First-principles data

compound, symmetry, case, theory, remark, result, measured
Ca2C4N4SeS3, P1, -, DFT-HSE06, -, heat of formation -0.4 eV/atom, -
Zn2TiSb, I-4m2, on the lattice of ZrZn2Sb, DFT-r2SCAN, -, basal-plane ρe-ph at room temperature 37.07 μΩ·cm; phonon contribution to the c-axis resistivity at room temperature 63.31 μΩ·cm; electron-phonon coupling parameter 0.457; average distance an electron travels between collisions at room temperature 4.281 nm, -
SnSc2Se2S2, Cm, -, HISS, -, computed Eg 1.1 eV, -
AgKF6, R-3m, -, DFT-r2SCAN, without LO-TO splitting, highest optical phonon frequency at Γ 628 cm⁻¹, -
SnCu3Te4, I-42m, -, DFT-PBEsol, -, density of states within about 0.2 eV of the Fermi energy 0.404 states/eV per atom; Hill-averaged shear modulus GH 18.60 GPa; E_Hill 50.42 GPa; c11 73.86 GPa; c12 50.73 GPa; c13 49.97 GPa, -
SnInSc4C2, P-6m2, -, r2SCAN+SOC, -, density of states within about 0.2 eV of the Fermi energy 0.309 states/eV per atom, -
Li2Na2SSe, P4mm, -, DFT-PBEsol, -, heat of formation -1.2 eV/atom, -
YBaTe2F, P4/mmm, -, DFT-PBEsol, without LO-TO splitting, highest optical phonon frequency at Γ 391 cm⁻¹, -
wurtzite-stannite Cu2MgSiS4, -, "+1.5% biaxial strain in the (001) plane, other dimensions held", r2SCAN0, -, computed Eg 3.9 eV, "unstrained Cu2MgSiS4 (orthorhombic, Pmn21): band gap = 3.2 eV"
ZnBa, Pm-3m, -, DFT-HSE06, -, volume per atom 35 A^3/atom, -
MoW2TaSi8, Cmmm, -, DFT-r2SCAN, -, electron-phonon coupling parameter 0.229; average distance an electron travels between collisions at room temperature 11.22 nm, -
SnZn2SiO6, R3, +3.6% biaxial strain in the (11-20) plane, rigid-ion Morse (force field), -, energy relative to the unstrained structure 25.38 meV/atom; avg. in-plane stress (+ = tension) 9.784 GPa, -